Calculations on SiH(CH<sub>3</sub>)<sub>3</sub> on Ru(0001) with 5.9 preadsorbed Cl atoms per nm² (simulation cell of 1.02 nm² in the surface plane) with rev-vdW-DF2 (remark: this method missed its lab check on clean surfaces) yield a binding energy to the surface (negative if bound) of -0.72 eV.
With r2SCAN on HSE06 geometries, we obtain for a titanium–hydrogen defect pair (Ti<sub>Mg</sub>–H<sub>i</sub>) in MgO (charge 0, spin 1/2, about Cs symmetry, nucleus: O with 1 H at 2.01 Å, 5 Mg at 2.01 to 2.26 Å and 1 Ti at 2.15 Å, 2.15 Å from the atom with the most spin, mean of 2 alike) (remark: in a test radical the isotropic part was over 25% off the all-electron value) a ¹⁷O isotropic hyperfine coupling constant of 2.44 MHz and a ¹⁷O anisotropic HFCC A<sub>aniso</sub> (A∥ = A<sub>iso</sub> + 2A_aniso) of -3.06 MHz.
With LAK on r2SCAN geometries, we obtain for a Zn atom (neighbours O at 1.87, 1.94 and 2.00 Å; nearest metal In at 2.96 Å; 2.36 Å from the defect) at an O vacancy with one H 2.7 Å away (charge 0; as H on metal; the missing O was bonded to 3 In; the metals nearest to the vacant site are In at 1.7 Å, Zn at 2.4 Å, In at 2.5 Å, Zn at 2.5 Å and Zn at 3.2 Å) in amorphous In-Zn oxide (In:Zn = 2:1) (remark: a learned potential made the glass; the structure isn't a minimum in HSE06; it may ionize in a larger cell; this form is never the stable one in HSE06) a s-orbital spin population in the atom's PAW sphere of -0.004 electrons, a n<sub>p</sub>↑ − n<sub>p</sub>↓ within the atomic PAW sphere of 0.009 electrons and a net spin of d character in the atom's projector augmented-wave sphere of 0.019 electrons.
With r²SCAN, we obtain for an O atom (bonded to 2 In and 1 Ga; 2.88 Å from the defect) at an O vacancy with one H 2.8 Å away (charge -1; as H on metal; the missing O was bonded to 3 Ga; the metals nearest to the vacant site are Ga at 1.5 Å, Ga at 1.7 Å, Ga at 2.2 Å, Ga at 3.2 Å and Ga at 3.3 Å) in In-Ga-O in the amorphous phase (In:Ga at. ratio 1:5) (remark: such values missed their lab check; a learned potential made the glass; metals trap two of the electrons, and in HSE06 such forms are almost never as stable as charge +1) an oxygen-17 quadrupolar coupling C_Q of 6.21 MHz and an asymmetry η<sub>Q</sub> of the quadrupole coupling tensor of 0.25.
With PBEsol on r2SCAN geometries, we obtain for an additional iron atom in the amorphous InGaZnO<sub>4</sub> matrix (E<sub>F</sub> = E<sub>g</sub>/2 above the VBM) (remark: not checked against measurements; a learned potential made the glass) a q of the most stable charge state of 3 e.
With transition-state theory on r2SCAN+rVV10, we obtain for a single Co adatom on Cu(110) under 3% of biaxial tension (remark: not checked against measurements; the adatom is metastable, as it's lower once it enters or rearranges the surface) an adatom hop rate per path along the easy diffusion direction at 25 °C of 8.4e+06 s⁻¹, an adatom hop rate per path along the easy diffusion direction at 100 °C of 1e+08 s⁻¹, an adatom hop rate per path along the easy diffusion direction at 250 °C of 1.8e+09 s⁻¹ and an adatom hop rate per path along the easy diffusion direction at 400 °C of 9e+09 s⁻¹.
Calculations on a loss peak (mostly the O-H stretch of OH bonded to Si) in the infrared difference spectrum (after less before, reacting groups only, field normal to the surface, 20 cm-1 line width) of the step O-H* + MoO2Cl2 → O-MoO2Cl* + HCl on Si<sub>0.5</sub>Ge<sub>0.5</sub>(100) in which the dimer Si carries OH and the dimer Ge carries H, alternating sides along the row (lateral cell size 1.2 nm²) with r2SCAN+rVV10 (remark: not checked against measurements; one random arrangement of the alloy; the product may have lower forms) yield an I<sub>IR</sub> lost per cell (one line of equal height) of 44 km/mol.
Calculations on Mg on Al's site next to Mg on Al's site in theta-Al2O3 [C2/m] (charge +1, spin 3/2, on the Al site with 4 O at a mean 1.77 Å and the Al site with 6 O at a mean 1.93 Å, about C1 symmetry, nucleus: O with 3 Al at 1.78 to 1.96 Å, 4.84 Å from the atom with the most spin) with HSE yield a ¹⁷O principal hyperfine coupling constant (smallest in magnitude) of -1.30 MHz, an oxygen-17 hyperfine interaction tensor eigenvalue with the middle absolute value of -1.38 MHz, a ¹⁷O HFC principal value A<sub>ii</sub> (greatest in magnitude) of -42.0 MHz and a core-polarization contribution to the ¹⁷O isotropic hyperfine coupling constant of 11.3 MHz.
With r²SCAN, we obtain for an In atom (bonded to 6 O; 3.82 Å from the defect) at interstitial H (charge -1; as a hydroxyl; nearest metals Zn at 2.4 Å, Ga at 2.6 Å, In at 2.7 Å, In at 2.8 Å and Ga at 3.0 Å) in amorphous In-Ga-Zn oxide (In:Ga:Zn = 2:3:1) (remark: such values missed their lab check, which had only other elements; a learned potential made the glass; it may ionize in a larger cell; metals trap two of the electrons, and in HSE06 such forms are almost never as stable as charge +1) a ¹¹⁵In nuclear quadrupole coupling constant (C_Q) of -85 MHz and an asymmetry η<sub>Q</sub> of the quadrupole coupling tensor of 0.88.
With LDA on r2SCAN+rVV10 geometries, we obtain for a free-standing fluorite (Fm-3m) CeO<sub>2</sub>(100) slab with 6 cation layers (after replacement of 1 O with 1 NH per 29 Å² on each of the two surfaces) (remark: not checked against measurements) a surface energy per unit area (mean of both faces, relative to the crystal and free NH3 and H2O at 0 K) of 2.5 J/m^2, an energy relative to the bulk cubic (fluorite, Fm-3m) phase and free NH3 and H2O at 0 K of 774.7 meV per cation and a reaction energy relative to the bare film per O replaced by NH, with NH<sub>3</sub> consumed and H<sub>2</sub>O released (negative if favorable) of 1.132 eV.
Calculations on the second transition state of In-O bond breaking during aqueous etching of In<sub>2</sub>O<sub>3</sub> with HCl (modeled by the InCl<sub>2</sub>(H<sub>2</sub>O)-OIn(OH)<sub>2</sub>(H<sub>2</sub>O) cluster) (3 further explicit waters, etchant at 1 mol/L, its parts already together, a path on which the metal first binds the new group; at this point: In-O breaks) with ωB97M-V/SMD//B3LYP-D4 yield a Wiberg bond order between the central In and the leaving O of 0.06, an intrinsic atomic orbital partial charge on the central indium atom of 1.21 e and an IAO partial charge of the leaving oxygen atom of -0.91 e.
With r2SCAN+rVV10, we obtain for the reaction Nb-O + NH3 → Nb-NH2 + H-O of one molecule with one Nb-O bond in Nb<sub>2</sub>O<sub>5</sub> with an amorphous structure (one representative site, d(Nb–O) = 2.05 Å, ∠Nb–O–Nb = 110°, attacked Nb bound to 7 O, leaving O to 2 Nb) (remark: a learned potential made the glass; other bonds change too) a zero-point correction ΔE<sub>ZPE</sub> for the intact molecule adjacent to the bond before reaction (vs. isolated molecule and pristine glass) of 0.14 eV.
With HSE06//r2SCAN+rVV10, we obtain for the removal of one surface atom as H2O(g) on a-SiO<sub>2</sub> (free OH termination) + 5.5 HCl(ads)/nm² in a rearranged geometry (lateral cell area of 1.45 nm²) (remark: not checked against measurements; a rebuilt layer, which a real surface needn't reach; an upper bound; one patch of a glass that a learned potential made) a removal energy of the most easily removed site found, with surface species providing any ligands of 1.02 eV.
Calculations on V-doped Si (Fd-3m, 3.12 at.% substitutional V, 1.5×10²¹ cm⁻³) (neutral dopants in a periodic supercell, undoped r2SCAN lattice parameters, without SOC) with HSE06 on r2SCAN geometries (remark: not checked against measurements; unreliable, as the coarse k-mesh may polarize the carriers falsely; its carriers are neither clearly free nor bound) yield a magnetic moment per dopant atom of 3 μB, a μ(V) of 2.40 μB and a spin moment on the atoms adjacent to V of 0.00 μB.
Calculations on an aluminum–phosphorus defect pair (Al<sub>Si</sub>–P<sub>Si</sub>) in Si<sub>2</sub>N<sub>2</sub>O [No. 36] (charge 0, C1 symmetry, atom: the defect's P, with 1 O and 3 N as neighbours) with r²SCAN yield a highest single-atom vibrational wavenumber with all other atoms frozen of 747 cm^-1, an Einstein wavenumber along the intermediate principal axis (all other atoms fixed) of 649 cm^-1 and a ν̃_E (softest axis, all other atoms fixed) of 642 cm^-1.
With ωB97M-V/SMD//B3LYP-D4, we obtain for the first intermediate in the aqueous cleavage of the W-O bond of WO2(OH)-OWO2OH (a cluster model of WO3) by HBr (3 further explicit waters, etchant at 1 mol/L, its parts already together, a path on which the metal first binds the new group; at this point: with the bond whole and a new group other than water on the metal) a Wiberg bond order between the central W and the leaving O of 0.82, an intrinsic atomic orbital partial charge on the central tungsten atom of 1.91 e, an IAO partial charge of the leaving oxygen atom of -0.81 e and a new-bond W–Br Wiberg index of 0.60.